With ωB97M-V/SMD//B3LYP-D4 with no outer waters, we obtain for [Sr(SO4)(OH)(H2O)5]⁻ dissolved in water (capped trigonal prismatic, singlet, ligand bound by 1 sulfuryl O; ligand, in any protonation state: sulfate) a net atomic charge of strontium from intrinsic atomic orbitals of 1.79 e, an intrinsic atomic orbital (IAO) charge of the SO4 ligand of -1.76 e, an IAO group charge averaged over the water ligands of -0.04 e, an OH ligand charge (IAO) of -0.82 e and an intrinsic atomic orbital (IAO) charge of the most positive hydrogen of 0.427 e.